Computed values

monoclinic SrGaRuO<sub>5</sub> in C2/c, #15 | DFT-r2SCAN | enthalpy of formation -2.00 eV atom⁻¹
tetragonal Lu<sub>2</sub>Fe<sub>3</sub>CoSi<sub>4</sub> in P4/nmm, #129 | DFT-r2SCAN | shear elastic modulus 80 GPa | Young's modulus 201 GPa
monoclinic ZnAs<sub>2</sub> in P2<sub>1</sub>/c, #14, NSP calculation | r2SCAN+rVV10 | ρ 5.19 g/cm3 | cohesive energy 2.80 eV atom⁻¹ [lab value: ZnAs2 (P21/c): density 5.08 g/cm³]
tetragonal HfNb<sub>4</sub>N<sub>3</sub> in I4/mmm, #139 | DFT-PBEsol | calculated band gap E<sub>g</sub> 0.00 eV
tetragonal Ti<sub>5</sub>W<sub>3</sub>In<sub>2</sub> in P4/mmm, #123 | DFT-r2SCAN | ρ 9.88 g/cm3 | E<sub>hull</sub> (compound itself excluded from the hull) 42 meV per atom | cohesive energy 5.36 eV atom⁻¹ | density of states at the Fermi level 0.71 per eV per atom
tetragonal Cs<sub>2</sub>Au<sub>2</sub>Sn in P4<sub>2</sub>/mmc, #131 | DFT-r2SCAN | atomic volume 42.6 Å^3/atom
MnRu2Se5 in Cmc21 | r2SCAN+rVV10 | maximum local magnetic moment 4.25 Bohr magnetons | magnetic polarization J 0.00 T | modulus of the electron spin polarization P(E<sub>F</sub>) 0.00 % | lowest energy among non-FM spin configurations, referenced to FM -196 meV per magnetic atom
cubic Ba<sub>2</sub>BiInO<sub>6</sub> in Fm-3m, #225, (311)-oriented surface | DFT-r2SCAN | specific surface energy 1.09 J/m²
monoclinic MgAuInSe<sub>2</sub> in P2<sub>1</sub>/m, #11 | r2SCAN+rVV10 | atomic volume 22.9 Å^3/atom
LaAl4Si3 in P-3m1 | DFT-r2SCAN | ρ 3.10 g/cm3 | E<sub>hull</sub> (compound itself excluded from the hull) 106 meV per atom | cohesive energy 4.22 eV atom⁻¹ | density of states at the Fermi level 0.21 per eV per atom
BaRhF5 in P21/c, no spin | DFT-r2SCAN | ρ 5.57 g/cm3 | cohesive energy 4.59 eV atom⁻¹
orthorhombic BaMg<sub>2</sub>O<sub>3</sub> in Immm, #71 | the RPA on formation and cohesion (on r2SCAN's orbitals) | E<sub>coh</sub> (RPA) 4.92 eV atom⁻¹ | compound formation energy from RPA total energies -2.93 eV atom⁻¹